First-principles data

Crystal & Symmetry & Method & DOS near E$_F$ (about ±0.2 eV) [states/eV per atom] \\
\hline
CaZrIr$_2$Al & I$\bar{4}$m2 & HSE06 & 0.375 \\